RbNiSe2 (C2/c) by DFT-PBEsol => mean distance from the Ni site to its 4 nearest neighbours 2.283 Å
Ni<sub>3</sub>V (P6<sub>3</sub>/mmc, #194) by DFT-r2SCAN => density of states within about 0.2 eV of the Fermi level 0.813 states/eV per atom
CdPb<sub>4</sub>Te<sub>5</sub> (I4/mmm, #139) by DFT-r2SCAN => lattice constant a 4.582 Å, lattice constant c 32.05 Å, density 7.794 g/cm³, mean distance to the nearest neighbour 3.128 Å
calcium-ferrite-type CaGa2O4 (Pnma) by evGW0@r2SCAN => calculated smallest direct gap 5.658 eV
NiPd<sub>2</sub>Sn (P4/nmm, #129) by DFT-PBEsol => density of states within about 0.2 eV of the Fermi level 0.424 states/eV per atom, shear modulus (Hill average) 52.19 GPa, Young's modulus (Hill average) 142.9 GPa, elastic constant C11 236.4 GPa, elastic constant C12 148.1 GPa, elastic constant C13 164.3 GPa
Hf<sub>3</sub>MgN<sub>4</sub> (I4/mmm, #139), [001] axis strained uniaxially by +0.75% by DFT-r2SCAN => lattice constant a 4.458 Å, lattice constant c 9.042 Å, density 11.38 g/cm³, mean distance to the nearest neighbour 2.229 Å, shortest distance from Mg to its first shell of neighbours 2.229 Å, longest distance from Mg to its first shell of neighbours 2.238 Å
Cr<sub>2</sub>Mo<sub>3</sub>Nb<sub>3</sub> (Immm, #71) by DFT-r2SCAN => density 9.003 g/cm³, mean distance to the nearest neighbour 2.612 Å, lattice constant a 3.150 Å, lattice constant b 4.455 Å, lattice constant c 17.63 Å, mean distance from the Cr site to its 14 nearest neighbours 2.837 Å
AlAs<sub>6</sub>Ga<sub>3</sub>In<sub>2</sub> (C222, #21), +3% equibiaxial strain in (001) by PET-MAD-S 1.6 (machine-learned potential) => volume 25.4 Å³ per atom
CaTcF6 (R-3) by DFT-PBEsol => volume 18.0 Å³ per atom
Ba<sub>4</sub>Br<sub>2</sub>C<sub>2</sub>ClIN<sub>4</sub> (P1, #1) by DFT (LDA) => calculated band gap 3.73 eV
P<sub>4</sub>SY<sub>5</sub> (Immm, #71) by PBEsol+U+SOC => calculated band gap 0.00 eV
La<sub>2</sub>P (I4/mmm, #139) by MACE-MPA-0 (machine-learned potential) => lowest optical phonon at the zone centre (negative if imaginary) 25.71 cm⁻¹
BaO<sub>6</sub>SrTaZr (P4/nmm, #129) by DFT-r2SCAN => density of states within about 0.4 eV of the Fermi level 0.197 states/eV per atom, energy relative to the F-43m order -4.251 meV/atom
Ca<sub>5</sub>Cd (C2/m, #12) by DFT-PBEsol (remark: without LO-TO splitting) => highest zone-center phonon frequency 166 cm⁻¹
Au<sub>2</sub>Ge<sub>2</sub>U (I4/mmm, #139) by DFT-HSE06 (remark: not the ground state) => net magnetic moment 0.59 μB per atom
Cd4SnSe2Te3 (R3m), on the lattice of Pb4SnSe2Te3 by DFT-HSE06 => calculated band gap 0.36 eV
CrNbPt<sub>6</sub> (P4/mmm, #123) by DFT-r2SCAN => volume 15.4 Å³ per atom
Co<sub>2</sub>Cu<sub>5</sub>Ni<sub>5</sub> (C2/m, #12), +1.5% equibiaxial strain in (001) by PET-OMat-S (machine-learned potential) => energy relative to the unstrained cell 2.767 meV/atom, mean in-plane stress, positive in tension 2.529 GPa
Al<sub>5</sub>B<sub>2</sub>GaN<sub>8</sub> (P3m1, #156) by DFT-PBEsol => volume 9.5 Å³ per atom
CoPd<sub>2</sub>Pt<sub>2</sub> (I4/mmm, #139) by DFT-r2SCAN => density of states within about 0.2 eV of the Fermi level 1.034 states/eV per atom, spin polarisation near the Fermi level -42.77 %, largest spin moment on one atom 2.237 μB
SSe<sub>6</sub>Sn<sub>4</sub>Te (P3m1, #156), under uniaxial strain of +4.5% in the [11-20] direction, other dimensions fixed by HISS => calculated band gap 0.00 eV
Te<sub>4</sub>TiZr (P2/m, #10), [001] axis strained uniaxially by +2% by r2SCAN+D3(BJ) => longest distance from Ti to its first shell of neighbours 2.813 Å, mean transverse strain -0.419 %
Hg<sub>2</sub>MgTe<sub>6</sub>Zn<sub>3</sub> (P3m1, #156) by SevenNet-l3i5 (machine-learned potential) => lowest optical phonon at the zone centre (negative if imaginary) 16.79 cm⁻¹
AsGa<sub>2</sub>In<sub>3</sub>P<sub>4</sub> (I-4m2, #119), at a pressure of 3 GPa by DFT-PBEsol => volume 22.8 Å³ per atom